Simulation summary

We ran HSE06-D3(BJ) on r2SCAN+rVV10 geometries on one HF molecule on free-standing monolayer 1H-MoS2 with a vacancy of one Mo and three of its S neighbours (cut from the upper face) (dissociatively chemisorbed) (remark: the defect has reconstructed, with an atom moved to another site; one such state, which may not be the lowest) and found that its max. antiparallel local moment (PAW sphere, absolute value) is 0.32 μB, its max. local moment magnitude (PAW sphere) is 0.54 μB and its calculated Γ-point band gap (77-atom sheet supercell) is 0.93 eV.